First-principles data

With r²SCAN on r²SCAN+rVV10 geometries, we obtain for a substrate-free HfO$_2$ film 6 cation layers thick, cut parallel to the (101) plane of the tetragonal P42/nmc crystal (indexed on a 3.6 × 3.6 × 5.2 Å cell, bare, doped with 2 Sm for Hf and 1 O vacancy per 45 Å² cell, dopants in the second cation layer) (remark: not checked against measurements; the doped film is only metastable) a solution energy (taking up bixbyite Sm2O3 and giving off monoclinic HfO2) of -0.666 eV per Sm and a change in vacuum-level offset upon doping (face nearer the dopants minus far face) of -1.31 eV.